Computed values

[HSE06 (relaxed in HSE06)] one N atom replacing one O atom in amorphous In-Ga-Zn oxide (In:Ga:Zn atomic ratio 2:1:1), O site with d(O–Ga) = 1.79 Å, d(O–Zn) = 1.93 Å, d(O–In) = 2.08 Å in the defect-free cell (remark: a learned potential made the glass; not checked against measurements, and a related check on crystals missed; one site in one model): charge-state transition level (+1/0) under the CBM = 0.58 eV, charge-state transition level (0/-1) under the CBM = 0.09 eV, charge-state transition level (+1/-1) referenced to the VBM = 2.06 eV, charge-state transition level (+1/0) referenced to the VBM = 1.82 eV, charge-state transition level (0/-1) referenced to the VBM = 2.30 eV
[DFT-PBEsol] perfect crystal of bcc Mo, minimal cell that admits no slip, under tension along the (310) plane normal at 0 K, no transverse strain or shear, positive stress means tension: tensile stress at 31.5% strain = 42.5 GPa, tensile stress at 33% strain = 42.5 GPa, tensile stress at 36% strain = 42.4 GPa, tensile stress at 39% strain = 42.4 GPa